2H-MoSe2, Ge dopant on a Mo site (Ge_Mo), substitution level 1/8; HSE06+D3(BJ); theoretical HOMO-LUMO gap: 0.149 eV